DFT results

## trigonal GaAl2P3 [No. 156], -1.6% uniaxial strain parallel to [0001]
MACE-MPA-0 (machine-learned potential) results
remark: without LO-TO splitting
top zone-centre optical mode: 443 cm^-1

## monoclinic C4H10N2S4 [No. 14]
r2SCAN+D3(BJ) results
remark: without LO-TO splitting
top zone-centre optical mode: 3417 cm^-1

## tetragonal Ti2PdRh5 [No. 139]
PET-OMAD-S (machine-learned potential) results
remark: without LO-TO splitting
top zone-centre optical mode: 268 cm^-1

## B2 W0.5Mo0.5
optB88-vdW results
remark: without LO-TO splitting
top zone-centre optical mode: 172 cm^-1

## tetragonal FeMnAl2 [No. 123]
r2SCAN meta-GGA results
remark: doubtful: it relaxed to a cell whose proportions differ from the given one's by over 8%; without LO-TO splitting
top zone-centre optical mode: 341 cm^-1

## RnF3 [P21/c]
PET-MAD-S 1.6+D3(BJ) (machine-learned potential) results
remark: without LO-TO splitting
top zone-centre optical mode: 509 cm^-1

## rhombohedral Ag2IrI6 [No. 148]
rVV10 results
remark: without LO-TO splitting
top zone-centre optical mode: 161 cm^-1

## trigonal Ti3Ru4Ni2Al3 [No. 156]
PET-OMat-S (machine-learned potential) results
remark: without LO-TO splitting
top zone-centre optical mode: 332 cm^-1

## tetragonal Ta4Ru [No. 87]
DFT (PBEsol) results
remark: without LO-TO splitting
top zone-centre optical mode: 200 cm^-1

## orthorhombic ordered Si0.5Ge0.375Sn0.125 [No. 25], ε_biax = +1.5% in the (010) plane
SevenNet-l3i5 (machine-learned potential) results
remark: without LO-TO splitting
top zone-centre optical mode: 338 cm^-1

## orthorhombic VFeCoPt [No. 47]
DFT (PBEsol) results
remark: doubtful; without LO-TO splitting
top zone-centre optical mode: 244 cm^-1

## hexagonal Nb4Cu3 [No. 191]
HSE06 hybrid DFT results
remark: without LO-TO splitting
top zone-centre optical mode: 282 cm^-1

## orthorhombic Ga5Al2N7 [No. 44], 29% unlike-species pairs, Imm2 ordering
PET-OMAD-S (machine-learned potential) results
remark: without LO-TO splitting
top zone-centre optical mode: 749 cm^-1

## C22H18N2O2S4 [P21/c], at 2 GPa
r2SCAN+D3(BJ) results
remark: without LO-TO splitting
top zone-centre optical mode: 3212 cm^-1

## monoclinic Pb3MgTeSSe2 [No. 12]
MACE-MPA-0 (machine-learned potential) results
remark: without LO-TO splitting
top zone-centre optical mode: 271 cm^-1

## tetragonal V3MoC4 [No. 123]
HSE06 hybrid DFT results
remark: without LO-TO splitting
top zone-centre optical mode: 723 cm^-1